{"compound": "MoOF3 adsorbed on Mo(321)", "method": "detailed balance with unit sticking on RPBE//rev-vdW-DF2", "remark": "the same calculation in rev-vdW-DF2 missed its lab check on binding energies", "base-10 logarithm of the desorption rate constant in s⁻¹ at 200 °C": -17.1, "base-10 logarithm of the desorption rate constant in s⁻¹ at 300 °C": -10.7, "base-10 logarithm of the desorption rate constant in s⁻¹ at 400 °C": -6.3}
{"compound": "AlH2(hfac) adsorbed on Ru(0001)", "system": "hfac: hexafluoroacetylacetonate", "method": "detailed balance with unit sticking on r2SCAN+rVV10//rev-vdW-DF2", "remark": "the same calculation in rev-vdW-DF2 missed its lab check on binding energies; some starts fell apart, so it may be short-lived", "base-10 logarithm of the desorption rate constant in s⁻¹ at 200 °C": -29.1, "base-10 logarithm of the desorption rate constant in s⁻¹ at 300 °C": -20.7, "base-10 logarithm of the desorption rate constant in s⁻¹ at 400 °C": -14.8}